Calculated properties

BaMg(TeO3)2 in Pnma was studied in PBE0, where its magnetic moment equals 0.00 μB/atom.
Within DFT (r2SCAN), Tl2Sb2O(PO4)2 in P21 is found to have a magnetic moment of 0.00 μB/atom.
Cu2SiTe3 in P42/mnm was studied in hybrid DFT (HSE06), where its magnetic moment equals 0.00 μB/atom.
MnAl3N4 in P-43m was studied in DFT (r2SCAN), where its magnetic moment equals 0.50 μB/atom.